According to MACE-MPA-0 (machine-learned potential), tetragonal Mn₂FeGa (P4/mmm, tetragonal) has a lowest optical phonon frequency at Γ (imaginary shown as negative) of 123.7 1/cm.

At the SevenNet-0 (machine-learned potential) level, cubic Sr₆SnO₈ (Fm-3m, cubic) shows a lowest optical phonon frequency at Γ (imaginary shown as negative) of 76.12 1/cm.

At the AM05 level, rhombohedral CuCAsS (R3m, rhombohedral) shows a lowest optical phonon frequency at Γ (imaginary shown as negative) of -57.02 1/cm.

According to GGA-PBEsol, Zr3SiP (Cmcm) has a lowest optical phonon frequency at Γ (imaginary shown as negative) of 89.10 1/cm.

At the SevenNet-l3i5 (machine-learned potential) level, orthorhombic MnFeCd (Pnma, orthorhombic) shows a lowest optical phonon frequency at Γ (imaginary shown as negative) of 56.96 1/cm.

At the PET-OMat-S (machine-learned potential) level, BaRuCoO6 (P-31m) shows a lowest optical phonon frequency at Γ (imaginary shown as negative) of 43.05 1/cm.

According to CHGNet 0.3.0 (machine-learned potential), rhombohedral AlFeO₃ (R3c, rhombohedral) (remark: not the ground state) has a lowest optical phonon frequency at Γ (imaginary shown as negative) of 169.6 1/cm.

At the HSE level, rhombohedral InBN₂ (R3m, rhombohedral) shows a lowest optical phonon frequency at Γ (imaginary shown as negative) of 147.7 1/cm.

According to PET-OMat-S (machine-learned potential), monoclinic Ag₂CdSiS₂Se₂ (C2, monoclinic) has a lowest optical phonon frequency at Γ (imaginary shown as negative) of 34.31 1/cm.

At the MACE-MPA-0 (machine-learned potential) level, rhombohedral GdNiIn₄Ge₂ (R-3m, rhombohedral) shows a lowest optical phonon frequency at Γ (imaginary shown as negative) of 48.77 1/cm.

At the SevenNet-0 (machine-learned potential) level, tetragonal K₂TiFCl₄ (P4/mmm, tetragonal) shows a lowest optical phonon frequency at Γ (imaginary shown as negative) of 59.70 1/cm.

According to PET-OMat-S (machine-learned potential), tetragonal CuFeSb (P4/nmm, tetragonal) has a lowest optical phonon frequency at Γ (imaginary shown as negative) of 84.17 1/cm.